DFT results

* In-Ga-Zn oxide (amorphous, 1:3:6 metal atomic ratio), O atom (bonded to 1 Ga and 3 Zn; 3.24 Å from the defect) at an O vacancy (charge 0; the missing O was bonded to 1 Ga and 3 Zn; nearest metals Zn at 1.4 Å, Zn at 1.6 Å, Zn at 2.0 Å, Ga at 2.5 Å and Zn at 2.9 Å): DFT (r2SCAN) (remark: such values missed their lab check; a learned potential made the glass) ¹⁷O C_Q -4.94 MHz, ηQ 0.47
* gas-phase dissociation Ta(NtBu)(NMe2)3 → Ta(NtBu)(NMe2)2 + NMe2: B2GP-PLYP-D3(BJ)//ωB97X-D3(BJ) (remark: not checked against measurements) bond dissociation energy at 0 K 4.12 eV
* WS2/CuBiP2S6 heterostructure (monolayer on polar monolayer), 2×2 on 1×1 cells, the polar layer strained to fit: r2SCAN+rVV10 (remark: not checked against measurements) biaxial strain ε applied to the CuBiP2S6 layer 1.55 %, magnitude of the electrostatic potential step across a lone CuBiP2S6 layer on this lattice 0.278 V, biaxial strain ε applied to the WS2 layer 0.00 %
* wet-etch step in which aqueous F⁻ breaks the Ge-Si bond of the SiGe cluster model GeF3-SiH3, associative attack at 1 molar etchant, with 3 more water molecules included explicitly: B3LYP-D4/C-PCM (remark: this method missed its lab check; ωB97M-V's barriers for Ge and SiGe are far above those from measured etch rates) free-energy increase ΔG at 25 °C between the two states identified by ωB97M-V as setting the barrier 177.0 kJ mol⁻¹
* gas-phase reaction CH3C(O)OH + cyclo[NHSiH2NHSiH2] → CH3C(O)OSiH2NHSiH2NH2, second reactant: a molecular model of a silazane ring of two Si; surface modeled: silicon nitride: transition-state theory with Eckart tunneling on PW6B95-D3(BJ)//ωB97X-D3(BJ) (remark: not checked against measurements; a structure keeps a stray imaginary mode; overstated, as the saddle lies below the reactants) common logarithm of the high-pressure limiting rate coefficient in cm³ molecule⁻¹ s⁻¹ at 100 °C -12.4, common logarithm of the high-pressure limiting rate coefficient in cm³ molecule⁻¹ s⁻¹ at 200 °C -13.0, common logarithm of the high-pressure limiting rate coefficient in cm³ molecule⁻¹ s⁻¹ at 300 °C -13.3, common logarithm of the high-pressure limiting rate coefficient in cm³ molecule⁻¹ s⁻¹ at 400 °C -13.5
* pristine Mo(110), reaction MoCp2H2 → C10H11Mo* + H* (by C-H scission; MoCp2H2 = bis(cyclopentadienyl)dihydridomolybdenum) at a full inhibitor layer of acetylacetone (enol) (bound by Hacac → C5H7O2* + ½ H2; 3.3 per nm²), 1.54 nm² periodic slab, gas held at 10 Pa: transition-state theory on optB88-vdW//r2SCAN+rVV10 (remark: not checked against measurements; a higher saddle may lie on the way; a product has no bond to the surface, and might desorb; with estimated vibrations) log10 of the net turnover frequency in s⁻¹ at 150 °C, neglecting competing reactions -36.2, log10 of the net turnover frequency in s⁻¹ at 250 °C, neglecting competing reactions -29.5, log10 of the net turnover frequency in s⁻¹ at 350 °C, neglecting competing reactions -24.9
* TiCl2(ads) → TiCl(ads) + Cl(ads) on Al-terminated γ-TiAl(110): RPBE//rev-vdW-DF2 (remark: may include the slab's own magnetism) energy barrier for the surface reaction from the adsorbed initial state 0.88 eV
* wurtzite Al0.67Sc0.33N with O on 12.5% of the anion sites and compensating vacancies on 4.17% of the cation sites, stress-free, one quasi-random Al30Sc16N42O6 cell, lowest unconstrained path found for polarization reversal in 48 formula units: r2SCAN+rVV10 (remark: not checked against measurements) polarisation switching barrier 67.0 meV per formula unit
* Sb(OEt)3 adsorbed on α-cristobalite SiO2(101) with 4.9 single silanols per nm², coverage 0.61 per nm², intact: ωB97M-V//r2SCAN+rVV10 (remark: the same calculation in r2SCAN+rVV10 missed its lab check) adsorption energy (negative if bound) -1.31 eV
* antipolar orthorhombic Pbca ZrO2 with a scandium cation fraction of 6.25% and a compensating oxygen-vacancy concentration of 1.56% of O sites, in-plane lattice fixed to the polar phase's (001) plane at +2% biaxial strain, most stable orientation of this phase, one Zr30Sc2O63 special quasirandom structure: r2SCAN+rVV10 mean Bader charge on Sc atoms 2.12 e, mean Bader charge on Zr atoms 2.69 e, mean Bader charge on O atoms -1.35 e
* Si adatom on PdSi(100) (MnP prototype, Si-terminated), ideal bulk termination: DFT (r2SCAN) (remark: not checked against measurements; a lower path may exist; another, rearranged cut of this plane is lower; this ideal face wouldn't be stable in equilibrium) harmonic TST attempt frequency for the [010] hop 5.9 THz, imaginary frequency at the top of the migration barrier along [010], given as a positive number 3.5 THz
* nitrogen incorporated in place of oxygen in an amorphous In-Zn-O network (In-to-Zn ratio of 5 to 1), at an O position whose bonds to In were 2.08, 2.13, 2.17 and 2.27 Å long before the defect was created: hybrid DFT (HSE06) (remark: a learned potential made the glass; not checked against measurements, and a related check on crystals missed; a single hole may be bound too weakly; one site in one model) (+1/0) donor level below the conduction band 0.36 eV, (0/−1) acceptor level below the conduction band 0.74 eV, (+1/0) donor level above the valence band 1.39 eV, (0/−1) acceptor level above the valence band 1.01 eV
* amorphous In-Ga-Zn oxide (In:Ga:Zn = 1:2:1), O atom (bonded to 3 Ga and 1 Zn; 3.05 Å from the defect) at an O vacancy (charge +2; the missing O was bonded to 1 In and 2 Ga; nearest metals In at 1.8 Å, Ga at 2.1 Å, Ga at 2.9 Å, Zn at 3.2 Å and Ga at 3.3 Å): LAK on r2SCAN geometries (remark: such values missed their lab check; a learned potential made the glass) ¹⁷O C_Q 3.79 MHz
* a-Al2O3 with a surface OH coverage of 7.2 per nm², dicarbonyl(methylcyclopentadienyl)(nitrosyl)molybdenum adsorbed on a full inhibitor layer of bis(dimethylamino)dimethylsilane (bound by SiMe2(NMe2)2 + H* → SiC4H12N* + C2H7N; 1.8 per nm²), less one molecule per cell,, 1.11 nm² periodic slab, gas held at 10 Pa: transition-state theory on HSE06-D3(BJ)//r2SCAN+rVV10 (remark: not checked against measurements; one patch of a glass that a learned potential made; the slab has a lower form; with estimated vibrations) log10 of the equilibrium fractional coverage by the intact molecule at 250 °C, ignoring reactions -5.0
* pristine Ru(0001), tricarbonyl(trimethylenemethane)ruthenium adsorbed on a full inhibitor layer of butylphosphonic acid (bound by BuPO3H2 → PC4H10O3* + ½ H2; 5.7 per nm²), supercell area of 1.57 nm²: transition-state theory on optB88-vdW//r2SCAN+rVV10 (remark: not checked against measurements; the reference layer relaxed to a lower form; with estimated vibrations) log10 of the first-order rate constant for molecular desorption in s⁻¹ at 150 °C 11.3, log10 of the first-order rate constant for molecular desorption in s⁻¹ at 250 °C 12.5
* c-silicon, Zn on a lattice site next to Zn on a lattice site (ZnSi–ZnSi), charge -1, spin 1/2, about C2h symmetry, nucleus: Si with 4 Si at 2.33 to 2.36 Å, 2.33 Å from the atom with the most spin, mean of 4 alike: hybrid DFT (HSE06) (remark: probably depends on the cell's size) Voronoi spin population of the atom 0.004 electrons, net p-electron spin within the atom's projector augmented-wave sphere 0.001 electrons, atomic d spin population ρd (PAW sphere) 0.001 electrons
* bare Rh(111) surface, surface Rh atom (bonded to 9 Rh, and to C of the adsorbate; 0.2 Å above the adsorbate-free surface's top heavy atom) beside intact adsorbed acetylacetone (enol), 1.01 nm⁻² coverage: r2SCAN ΔSCF on r2SCAN+rVV10 geometries (remark: its lab check passed, but had no case like this) binding energy of the Rh 3d5/2 photoemission line (zero at the Fermi level, calibrated using one measured line) 306.85 eV, ΔEB(Rh 3d5/2) relative to the substrate line -0.37 eV, Rh 3d5/2 XPS shift due to initial-state effects, measured from the substrate's own peak -0.58 eV, final-state contribution to the Rh 3d5/2 core-level shift relative to the substrate peak 0.21 eV
* gas-phase dissociative electron attachment e⁻ + Te(SiMe3) → Te⁻ + SiMe3: r2SCAN-D4//ωB97X-D3(BJ) (remark: not checked against measurements) thermochemical reaction threshold ΔE(0 K) 0.91 eV
* gallium- and lanthanum-codoped wurtzite AlN, with 12.5% and 12.5% of cation sites occupied, respectively, zero pressure, one Al36Ga6La6N48 SQS, single-domain state: DFT-PBEsol (remark: not checked against measurements) stress-form piezoelectric constant (e33) 1.56 C/m2, stress-form piezoelectric constant (e31) -0.55 C/m2, stress-form piezoelectric constant (e15) -0.58 C/m2, e31,f -1.12 C/m2
* NH2 adsorbed on Al/Ir-terminated IrAl(110), A = 1.02 nm²: rev-vdW-DF2 surface work function at 1.0 adsorbates/nm² 4.77 eV, mean net charge per adsorbate from Bader analysis, coverage 1.0 per nm² -0.59 e, surface work function at 3.9 adsorbates/nm² 3.84 eV, mean net charge per adsorbate from Bader analysis, coverage 3.9 per nm² -0.62 e, surface work function at 5.9 adsorbates/nm² 3.21 eV, mean net charge per adsorbate from Bader analysis, coverage 5.9 per nm² -0.63 e
* gas-phase reaction [AlH2(SMe)]2 → 2 AlH2(SMe): ωB97M(2)//PBE0-D3(BJ) (remark: not checked against measurements) 298 K dissociation enthalpy 179.6 kJ mol⁻¹
* In-Ga-Zn oxide (amorphous, 5:1:3 metal atomic ratio), O atom (bonded to 3 In and 1 Zn; 2.83 Å from the defect) at an O vacancy holding one H (charge +1; as H on metal; the missing O was bonded to 3 In and 1 Zn; nearest metals In at 2.0 Å, In at 2.2 Å, Zn at 2.2 Å, In at 2.7 Å and In at 3.5 Å): DFT (r2SCAN) (remark: not checked against measurements; a learned potential made the glass; without the cell's charged background, about 0.2 eV higher per unit of positive charge; with the core hole its sign may differ) O 1s binding energy shift in the initial-state approximation, relative to the O mean in the pristine film 0.13 eV, initial-state O 1s core-level binding energy shift relative to the same atom in the defect-free structure -0.04 eV
* isolated Rh adatom at the A-type step (square microfacet) of Cu(111): r2SCAN+rVV10 (remark: this method missed its lab check on barriers; the adatom is metastable, as it's lower once it enters or rearranges the surface) upper-terrace diffusion barrier (hopping) 0.067 eV, diffusion barrier for hopping along the lower step edge 0.507 eV, downhill hopping barrier across the step, from the upper edge 0.923 eV, ΔEES for the hopping mechanism, ETS(descent) − ETS(terrace) 0.782 eV, step-descent barrier by exchange, from the upper step edge 0.089 eV, step-edge (Ehrlich–Schwoebel) barrier for interlayer exchange, descent saddle minus terrace saddle -0.053 eV
* In-Ga-Zn oxide (amorphous, 10:1:1 metal atomic ratio), O atom (bonded to 2 In and 1 Ga; to 3 In and 1 Ga without the defect; 3.74 Å from the defect) at interstitial H (charge -1; as H on metal; nearest metals In at 1.8 Å, In at 2.7 Å, In at 2.7 Å, In at 3.1 Å and In at 3.1 Å): LAK on r2SCAN geometries (remark: such values missed their lab check; a learned potential made the glass; usually not the lowest form at this charge) ¹⁷O C_Q 4.10 MHz
* vacant Ni site at the Al-terminated (210) facet of NiAl (structure type CsCl), unreconstructed surface, lowest-energy termination: RPBE (remark: not checked against measurements) effective formation energy at 300 °C relative to the stoichiometric bulk crystal 0.52 eV
* single Hf atom on suspended single-layer 1T-PtS2 with one V_S in the top face: HSE06+rVV10 on r2SCAN+rVV10 geometries (remark: the same calculation in r2SCAN+rVV10 missed its lab check) penetration transition-state energy vs. free atom -4.60 eV, transition-state energy for passing through the sheet, relative to an adatom on the pristine sheet 1.31 eV
* TiN(111) with θ(O) = 1 at the next N sites and θ(H) = 1/3 on top of the O, reaction O-H* + MoO2Cl2 → O-MoO2Cl* + HCl at a full inhibitor layer of trimethoxy(propyl)silane (bound by Si(nPr)(OMe)3 + H* → SiC5H13O2* + CH4O; 1.8 per nm²), less one molecule per cell,, 1.62 nm² periodic slab, gas held at 10 Pa: transition-state theory on rev-vdW-DF2//r2SCAN+rVV10 (remark: not checked against measurements; from a constrained structure, not a true saddle; the products lie above the transition state; with estimated vibrations) log10 of the reaction probability per surface collision at 400 °C -0.8
* the gas-phase dissociative electron attachment e⁻ + VOCl → VO + Cl⁻: PBE0-D3(BJ)//ωB97X-D3(BJ) (remark: not checked against measurements) thermochemical reaction threshold ΔE(0 K) 0.77 eV
* B3-type GaN with cation-site occupancies of 16.7% Zn and 8.33% Ta, stress-free, Ga36Zn8Ta4N48 SQS supercell, one configuration: HSE06 on r2SCAN+rVV10 geometries (remark: this method missed its lab check) calculated band gap (counting any defect levels) 1.85 eV
* Bi_3 cluster adsorbed on Ta(110), most stable configuration found, no reaction with the surface: r2SCAN+rVV10 (remark: this method missed its lab check) cluster binding energy per atom vs. separated adatoms on the surface (positive = bound) 0.05 eV, detachment energy of one atom to an isolated adatom 0.10 eV, average energy per atom needed to remove all atoms of the cluster from the surface to vacuum as free atoms 4.29 eV
* iodine transfer from adsorbed Al(N(CH3)2)I to the Al-terminated Al3Ti(110) surface leaving adsorbed Al(N(CH3)2): r2SCAN+rVV10//rev-vdW-DF2 (remark: the same calculation in rev-vdW-DF2 missed its lab check) energy barrier for the surface reaction from the adsorbed initial state 1.13 eV
* 4H-SiC in P63mc, As on Si's site next to a vacancy of C, 4H polytype, charge 0, spin 1/2, on the hexagonal site of Si and the quasi-cubic site of C, about Cs symmetry, nucleus: Si with 3 C at 1.88 Å, with the most spin: DD-PBE0 on HSE06 geometries Voronoi spin population of the atom 0.390 electrons